Computed values

According to PBEsol+DMFT at 600 K with U = 6.6 eV and a fixed double counting, Fe4IrAl8 (I4/mmm) (u: 6.6, double counting: fixed, kelvin: 600) has a smaller of the magnetic-ion shares of the valence and conduction band edge states in DMFT, taken as 0 when no gap exists or a wide band sets it of 0.0 %.
At the HSEsol level, Cs₂SbCl₆ (#141) shows a magnetization M of 0.00 μB/atom.
At the r²SCAN+rVV10 level, LiVSe2 (P-3m1) (remark: the magnetic order is undecided) shows a maximum local magnetic moment of 1.84 μ_B, a net magnetization of 0.32 T, an absolute value of the spin polarization at EF of 100 % and an energy gain of the FM state over the most stable alternative spin configuration of 3 meV per magnetic atom.
At the r²SCAN+U level, CdNiAlO₄ (#15) shows a crystal density of 5.81 g/cm3 and a decomposition energy (negative if stable) of 22 meV/atom.
At the r²SCAN+rVV10 level, Cu₂Al₂SeS₃ (#5) shows a crystal density of 3.91 g/cm3, a decomposition energy (negative if stable) of 5 meV/atom and an E_coh of 4.36 eV/atom.
At the r²SCAN level, TaNiB (Pnma) shows a crystal density of 12.79 g/cm3, a decomposition energy (negative if stable) of -29 meV/atom, an E_coh of 6.94 eV/atom and a density of states at the Fermi level of 0.08 per eV per atom.
At the r²SCAN+rVV10 level, Sr₂CoO₄ (#139) shows a computed band gap Eg of 0.00 eV.
At the r²SCAN+rVV10 level, MnGaSb₂O₆ (#1) shows a volume per atom of 14.7 Å3/atom.